Simulation summary

At the r2SCAN meta-GGA level, a neutral vacancy on the Zr sublattice (VZr) (site 2 of 2) in Zr4CrN5 (Immm, #71) (supercell size: 30 atoms) shows a density of states within about 0.4 eV of the Fermi level of 0.269 states/eV per atom, a spin polarisation near the Fermi level of 5.40 %, a net spin moment of the cell of 8.276 μB and a largest spin moment on one atom of 2.484 μB.
At the DFT-LDA level, the (10-10) surface of wurtzite InAs (P63mc) (7.4 Å film) shows an ionization energy of 5.01 eV. As measured, InAs (F-43m) has an ionisation energy of 5.42 eV.